First-principles data

With DFT (PBEsol), we obtain for Be on Al's site next to a vacancy of Al in wurtzite AlN (P63mc) (in the lowest form on its migration path) (remark: the pair may not be bound; a rival form or path lies close; not checked against measurements) a relaxation volume ΔV_rel of the -4 charge state, Fermi energy at the valence band edge of 3.4 Å3 and a charge-state -4 relaxation volume, Fermi level pinned to the conduction band edge of -23.0 Å3.
With DFT (r2SCAN), we obtain for the O(i) defect in 4H-SiC (in its lowest form at each charge) (remark: not checked against measurements) a relaxation volume ΔV_rel of the +1 charge state, Fermi energy at the valence band edge of 10.2 Å3, a charge-state +1 relaxation volume, Fermi level pinned to the conduction band edge of 10.6 Å3, a strain derivative of the defect formation energy, dE_f/dε, for biaxial tension in the (001) plane, q = +1, EF at the VBM of -295 meV/%, a minimum ∂E_form/∂ε over orientations, uniaxial tension along [100] with lateral relaxation, charge state +1, Fermi level at Ev of -175 meV/% and a formation energy change per unit tensile strain under [100] uniaxial stress, highest value over orientations, q = +1, EF at the valence band maximum of -4 meV/%.
With DFT (r2SCAN), we obtain for the Cr(i) defect in cubic diamond (C) (in the lowest form on its migration path) (remark: a rival form or path lies close; this method missed its lab check) an Ω_rel at q = 0 of 17.4 Å3.
Calculations on the Mg(Zn)-F(i) associate in indium gallium zinc oxide InGaZnO4 (P2/m) (with its cations ordered, in its lowest form at each charge) with hybrid DFT (HSE06) (remark: not checked against measurements) yield a relaxation volume ΔV_rel of the -1 charge state, Fermi energy at the valence band edge of 5.7 Å3, a charge-state -1 relaxation volume, Fermi level pinned to the conduction band edge of 2.1 Å3, a strain derivative of the defect formation energy, dE_f/dε, for biaxial tension in the (001) plane, q = -1, EF at the VBM of -213 meV/% and a strain coefficient of the formation energy for uniaxial stress along [100], tension positive, charge state q = -1, EF = VBM of -53 meV/%.